Computed values

We ran HSE06 on r2SCAN geometries on Ta-substituted rutile GeO2 (P42/mnm) ([Ta] = 2.2×10²¹ cm⁻³, 6.25% of Ge sites) (neutral dopants in a periodic supercell, undoped r2SCAN lattice parameters, without SOC) (remark: not checked against measurements) and found that its band centre of the lowest spin-majority Ta d band within the conduction band, measured from the valence band maximum is 5.93 eV, its bottom of the lowest-lying majority-spin tantalum d band in the conduction band above the valence-band edge is 5.78 eV, its top of the lowest Ta d level in the majority-spin channel of the conduction band above the valence band maximum is 6.06 eV, its lowest majority-spin Ta d-level occupancy in the CB is 0.0 % and its PDOS weight on Ta of the lowest majority-spin Ta-d conduction-band level is 61 %.